Pd by DFT (r2SCAN) => near-Fermi-level density of states (DOS, window half-width ≈ 0.2 eV) 2.017 states/eV per atom, avg. Fermi velocity vF 2.990 10⁵ m/s
ordered W0.5Mo0.5Te2, two-dimensional structure by DFT-PBEsol => near-Fermi-level density of states (DOS, window half-width ≈ 0.2 eV) 0.192 states/eV per atom
W4Ti (Fmmm) by MS2 => near-Fermi-level density of states (DOS, window half-width ≈ 0.2 eV) 0.652 states/eV per atom
MoW3VC4N (Cm), uniaxially strained by +0.75% along [100] by DFT-PBEsol => near-Fermi-level density of states (DOS, window half-width ≈ 0.2 eV) 0.166 states/eV per atom, ΔE vs. the undeformed cell 1.338 meV/atom, uniaxial normal stress (compression negative) 5.909 GPa
ZnTe (P63/mmc), on the lattice of MnTe by DFT-PBE => near-Fermi-level density of states (DOS, window half-width ≈ 0.2 eV) 0.298 states/eV per atom, avg. Fermi velocity vF 4.555 10⁵ m/s
Ni2PtFe4 (R-3m) by DFT-PBE => near-Fermi-level density of states (DOS, window half-width ≈ 0.2 eV) 1.076 states/eV per atom, near-EF spin polarization -71.94 %, largest atomic spin magnetic moment 2.819 μB
PtNbSSe3 (P3m1), using the VPtSSe3 cell parameters by PBEsol+D3(BJ)-ATM => near-Fermi-level density of states (DOS, window half-width ≈ 0.2 eV) 0.506 states/eV per atom
TaVO4 (Cmmm), external pressure of 15 GPa by DFT-PBEsol => near-Fermi-level density of states (DOS, window half-width ≈ 0.2 eV) 0.549 states/eV per atom, near-EF spin polarization 85.98 %
Ag3Cu3In2 (Pmm2), -2% uniaxial strain along [100] by DFT-PBEsol => near-Fermi-level density of states (DOS, window half-width ≈ 0.2 eV) 0.298 states/eV per atom, ΔE vs. the undeformed cell 1.538 meV/atom, uniaxial normal stress (compression negative) -1.372 GPa
NbReS4 (P-6m2), at 1.5 GPa by rev-vdW-DF2 => near-Fermi-level density of states (DOS, window half-width ≈ 0.2 eV) 0.760 states/eV per atom
NbWTe4 (P-6m2) by DFT (LDA) => near-Fermi-level density of states (DOS, window half-width ≈ 0.2 eV) 0.578 states/eV per atom
W3Co3Ge2Si (P-62m) by DFT (r2SCAN) => near-Fermi-level density of states (DOS, window half-width ≈ 0.2 eV) 0.498 states/eV per atom, near-EF spin polarization -1.18 %, largest atomic spin magnetic moment 1.036 μB